DFT results

Within DFT (r2SCAN), RhCuAuZn (Pmmm) is found to have an average interband dielectric loss factor ε″ over the 800–2500 nm band of 28.
Within DFT (r2SCAN), KNpF4 (Cmmm) is found to have a dNN(Np–F) of 2.42 Å and a dNN(K–F) of 2.68 Å.
Ba5Zn4Al (P4/mmm) was studied in DFT (r2SCAN), where its elastic constant C11 equals 39.9 GPa, its elastic constant C12 equals 14.5 GPa, its elastic constant C13 equals 15.6 GPa, its elastic constant C33 equals 39.7 GPa, its elastic constant C44 equals 19.4 GPa and its elastic constant C66 equals 19.9 GPa.
CsTlGeS3 (P-1) was studied in r²SCAN+rVV10, where its hole effective mass at 9° from the a axis equals 0.84 m₀, its hole eff. mass (10° from ab-plane normal) equals 2.0 m₀ and its effective mass of holes at 8° to the ac-plane normal equals 2.3 m₀.
Rb2EuCl4 (I4/mmm) was studied in r²SCAN+rVV10, where its electron effective mass mn* (density of states) equals 0.31 m₀, its NC (300 K) equals 4.3e+18 per cm³, its splitting between the lowest CB and the next like-spin CB equals 0.15 eV, its separation between Ec↑ and Ec↓ equals 0.06 eV, its hole effective mass equals 20 m₀ and its hole density-of-states effective mass equals 18 m₀.
RbNaCo2Cl8 (P1) was studied in r²SCAN+U+rVV10, where its heat of formation equals -1.2 eV per atom.
Within DFT (r2SCAN), Na4CdPt3O8 (C2/m) is found to have an average partial charge on sodium by Bader partitioning of 0.87 e, an average partial charge on cadmium by Bader partitioning of 1.20 e, an average partial charge on platinum by Bader partitioning of 1.28 e and an average partial charge on oxygen by Bader partitioning of -1.07 e.
Cu2SiO3 (Imm2) was studied in DFT (r2SCAN), where its me* equals 0.62 m₀.
Within hybrid DFT (HSE06), Sr2MnInS5 (Cmc21) is found to have a theoretical minimum direct band gap of 0.62 eV.
Within DFT (r2SCAN), Mn2PdAu (Pmmm) is found to have a N(EF) of 0.33 per eV per atom.
AgAlSeS (I212121) was studied in DFT (r2SCAN), where its band gap pressure coefficient equals 50.8 meV/GPa, its theoretical ∂Eg/∂(ln V) equals -3.20 eV, its theoretical change in the smallest direct energy gap per unit volumetric strain equals -3.40 eV and its hydrostatic bulk modulus equals 62.9 GPa.
LaEu2TaO6 (C2/m) was studied in DFT (r2SCAN), where its dNN(Ta–O) equals 2.00 Å, its dNN(La–O) equals 2.38 Å and its dNN(Eu–O) equals 2.48 Å.
Within r²SCAN+rVV10, C12H14ClN5O4 (P-1) is found to have a mh* (∥ a) of 9.0 m₀.
Within DFT (r2SCAN), NdPt (Pnma) is found to have an unscreened plasma frequency of 3.73 eV, a root mean square (RMS) electron velocity on the Fermi surface of 4.87 ×10⁵ m/s, a resistivity–mean free path product (ρλ) of 18.0 ×10⁻¹⁶ Ω m², a ħω_p,min of 3.00 eV, a highest plasma frequency ωp in any direction of 4.13 eV and a best-axis ρλ of 14.2 ×10⁻¹⁶ Ω m².
BiMnRhO6 (P42nm) was studied in r²SCAN+U, where its N(EF) equals 0.47 per eV per atom.
BaYIn2 (P4/mmm) was studied in DFT (r2SCAN), where its Vzz(Ba) equals -8.07 ×10²¹ V/m², its ηQ(Ba) equals 0.00, its magnitude of the Ba quadrupole coupling constant equals 46.0 MHz, its highest nuclear quadrupole resonance frequency of barium equals 23.0 MHz, its Vzz(Y) equals 6.01 ×10²¹ V/m² and its ηQ(Y) equals 0.00.
Sc3Zr (Imm2) was studied in DFT (r2SCAN) (remark: metallic, and in good metals electrons carry most of the heat), where its ratio of bulk to shear moduli (K/G) equals 1.69, its speed of longitudinal sound waves equals 5.49 km s⁻¹, its speed of sound (transverse waves) equals 3.16 km s⁻¹, its average elastic wave velocity vm equals 3.51 km s⁻¹, its Debye temperature (ΘD) equals 361 K and its glass limit of κ_lat equals 0.78 W/(m K).
YSbO4 (P21/c) was studied in DFT (r2SCAN) (remark: elastically unstable), where its volumetric mass density equals 6.09 g/cm^3.
Within DFT (r2SCAN), In7Ga2Bi2 (C2/m) (remark: elastically unstable) is found to have an elastic constant C44 of -3.0 GPa, an elastic constant C55 of 6.6 GPa, an elastic constant C66 of 2.6 GPa, an elastic constant C15 of 1.5 GPa, an elastic constant C25 of 5.9 GPa and an elastic constant C35 of 0.4 GPa.
Pd3Pt2Cu (P4/mmm) was studied in DFT (r2SCAN), where its magnetic moment at the Pt site equals 0.29 Bohr magnetons and its magnetic moment at the Cu site equals 0.04 Bohr magnetons.
AgGaSnS4 (I-4) was studied in r²SCAN+rVV10 shifted to the HSE06 gap, where its RI at 589 nm (polarization ⊥ c) equals 2.66 and its refractive index nc at 589 nm equals 2.61.
CaNi2O3(O2) (Pmmn) was studied in r²SCAN+U, where its rigidity modulus equals 39.0 GPa, its Young modulus equals 104 GPa, its Poisson's ratio equals 0.33, its volumetric mass density equals 3.84 g/cm^3, its hydrostatic bulk modulus equals 94.4 GPa and its A^U equals 2.2.
BaSr3Zr4O12 (Pm) was studied in hybrid DFT (HSE06), where its theoretical band-gap energy equals 5.1 eV.
BaSr4Pd2 (Ima2) was studied in DFT (r2SCAN), where its per-atom electron population of the occupied Ba(5p) states equals 6.0, its band center ε_5p − EF of occupied Ba states equals -14.57 eV, its per-atom electron population of the occupied Pd(4d) states equals 9.7 and its band center ε_4d − EF of occupied Pd states equals -2.79 eV.